First-principles data

According to harmonic transition-state theory on RPBE//rev-vdW-DF2, the surface reaction in which Ru(chd)* and O* give Ru(cyclo[CH<sub>2</sub>CHCHCHCHCH])* and OH* on a Ru(10-15) slab (chd: 1,3-cyclohexadiene) (remark: an adsorbate's ring lies on the surface, and has nearly left its metal; the barrier may be far too high, as the path may not begin at the reactant's lowest pose) has a log10 of the backward rate constant in s⁻¹ (300 °C, per site at unit coverages) of -0.9.